DFT results

- NbMoSe2Te2 (P3m1): rVV10 formation energy per atom -0.46 eV atom⁻¹
- Lu2TeH4 (R-3m): HSE06 hybrid DFT formation energy per atom -0.87 eV atom⁻¹
- CsGaC2S6 (R-3, No. 148): PET-OMat-S (machine-learned potential) formation energy per atom -0.14 eV atom⁻¹
- ScNiGa (P63/mmc, No. 194): TPSS (remark: doubtful: it includes the strain energy of another functional's geometry) formation energy per atom -0.64 eV atom⁻¹